Simulation summary

Calculations on the point defect Lu_Ba (site 1 of 2) in 4H-CrBaO3 (1 in 8) with DFT (r2SCAN) (remark: not the ground state) yield a density of states within about 0.4 eV of the Fermi level of 0.414 states/eV per atom, a spin polarisation near the Fermi level of 100 %, a net spin moment of the cell of 17 μB and a largest spin moment on one atom of 2.345 μB.
With r²SCAN+SOC, we obtain for the point defect V_Ta⁰ in TaZr5Sb2 [C2/c] (32-atom cell) a density of states within about 0.4 eV of the Fermi level of 0.887 states/eV per atom.